compound & space group & system & theory & remark & result \\
\hline
rhombohedral SnZn$_{4}$S$_{5}$ & No. 166 & - & r²SCAN & - & near-Fermi-level density of states (DOS, window half-width ≈ 0.2 eV) 0.111 states/eV per atom \\
cubic As$_{4}$GeS$_{8}$ & No. 216 & - & PBEsol & - & elastic constant C$_{44}$ 11.22 GPa; median ħω of optical transitions 3.445 eV; Poisson's ratio (Hill) 0.399; isotropic aggregate V$_{P}$ 3.997 km s⁻¹; aggregate shear-wave velocity V$_{S}$ 1.639 km s⁻¹; Θ$_{D}$ (elastic) 197.2 K \\
triclinic C$_{18}$H$_{10}$S$_{4}$ & No. 2 & at a pressure of 8 GPa & SCC-DFTB+LJ (tight binding) & - & CBM effective mass 0.88 m0 \\
MgZn5Se2Te4 & P3m1 & - & PBEsol & without LO-TO splitting & highest Γ-point phonon frequency 303 cm-1 \\